Calculated properties

LAK gives Lu3Sc5Te in P-62m, No. 189 (remark: doubtful: it includes the strain energy of another functional's geometry) an enthalpy of mixing ΔH_mix from the P-62m end members Lu8Te and Sc8Te of 3.371 meV/atom.